Computed values

| compound | system | theory | remark | O 1s binding energy shift without final-state effects, relative to the O average in the defect-free film [eV] | initial-state O 1s core-level shift (CLS) from the same atom's binding energy in the pristine structure [eV] |
|---|---|---|---|---|---|
| a-InGaZnO4 (cooling rate 270 K/ps) | O atom (bonded to 2 In and 2 Zn; 3.48 Å from the defect) at interstitial H (charge +1; as a hydroxyl; nearest metals Ga at 2.5 Å, Zn at 2.5 Å, Ga at 2.7 Å, Ga at 3.4 Å and In at 3.4 Å) | DFT-r2SCAN | not checked against measurements; a learned potential made the glass; without the cell's charged background, about 0.2 eV higher per unit of positive charge; with the core hole its sign may differ | -0.53 | 0.16 |